With MACE-MPA-0+D3(BJ) (machine-learned potential), we obtain for ordered SnS₁.₅Se₀.₅ [R-3m, No. 166] an incompressibility of 48 GPa. With PBE+D3(BJ), we obtain for a neutral Hf vacancy in ordered Hf₀.₅Ti₀.₅Te₂ [P-3m1, No. 164] (24-atom cell) an electronic DOS in a window of about ±0.4 eV centered on the Fermi energy of 0.578 states/eV per atom. Calculations on Hf replacing Nb in MoW₂Nb [P2/m, No. 10] (under +1% of biaxial strain in the (001) plane (on the ordered crystal's own axes), 25% Hf) with DFT-PBEsol yield a unit-cell edge length a of 2.772 Å, a b of 4.544 Å, a unit cell dimension c of 5.235 Å, an average distance from the dopant site to its 8 nearest neighbors of 2.788 Å and a ΔV_atom/V_atom of 0.407 %. With DFT (LDA), we obtain for Te replacing Se (next to 2 Sn and 1 Zr) in SnZrSe₄ [P2/m, No. 10] (1 in 16) (remark: doubtful: it includes the strain energy of another functional's geometry) a substitution energy E_sub of 0.5 eV. With DFT-PBE, we obtain for the (11-20) surface of TaWC [P3m1] (4.6 Å film) a workfunction of 3.8 eV. With PBE+D3(BJ), we obtain for ZnSn₅O₆ [Pm, No. 6] a lowest ω_opt(Γ) (< 0 if imaginary) of 50.35 1/cm, an average high-frequency dielectric constant of 7.430 and a long-wavelength refractive index n∞ averaged over polarisation directions of 2.726. Calculations on Ga₂SbBi (110) [I-42d, No. 122] (8.9 Å film) with hybrid DFT (HSE06) yield an electron affinity (EA) of 3.8 eV. With DFT-PBEsol, we obtain for AlGaInP₃ (11-20) [P3m1, No. 156] (6.0 Å film) (remark: doubtful: it includes the strain energy of another functional's geometry) a surface energy per unit area of 0.9 J m-2.